Formula & Case & Theory & Remark & Energy gain per atom on clustering of isolated adatoms (positive if clustering is favourable) [eV] & E/atom above the bulk metal [eV] & per-atom atomisation energy of the adsorbed cluster into gas-phase atoms, leaving the clean slab [eV] \\
\hline
a 3-atom Ni cluster on monolayer 1T-SnS2 & lowest form found, including any reaction with the surface & PBEsol & the same calculation in r2SCAN+rVV10 missed its lab check; an atom lies within the surface; it reacts with the surface, and a lower structure may well be missing & 0.00 & 0.22 & 5.24 \\